Calculations on a parallel bilayer of GaSe-type InS on SnSe2 in AbC AbbA stacking (site letters run upward, cations lowercase and anions uppercase, layers constrained to equal in-plane lattice constants) with optB86b-vdW (remark: not checked against measurements; sensitive to the choice of valence shells) yield a perpendicular distance between facing atomic planes of neighbouring layers of 2.949 Å.
Calculations on an AbC AbC-stacked parallel MgCl2-on-HfS2 heterobilayer (site letters run upward, cations lowercase and anions uppercase, layers constrained to equal in-plane lattice constants) with DFT-LDA (remark: not checked against measurements) yield a perpendicular distance between facing atomic planes of neighbouring layers of 2.923 Å, an electrostatic potential step Δφ across the slab (vacuum above minus below) of 125.7 mV, an interlayer shear mode frequency in the rigid-layer approximation of 19.8 1/cm and a LB mode frequency (rigid-layer approximation) of 39.5 1/cm.